Compound	Space group	Case	Method	Volume per atom [Å³ per atom]
orthorhombic Hf2O8TiZr	Cmmm	biaxially strained by +2.4% in the (010) plane	DFT (PBEsol)	12.4
rhombohedral CoMn3Si4	R3	-	DFT (PBE)	11.3
monoclinic AlGaIn2N8Sc4	Cm	uniaxial [010] strain of +1.5%	MACE-MPA-0+D3(BJ) (machine-learned potential)	11.1
orthorhombic MgO3Zn2	Cmc21	uniaxial [010] strain of +1.6%	PET-OMat-S (machine-learned potential)	12.4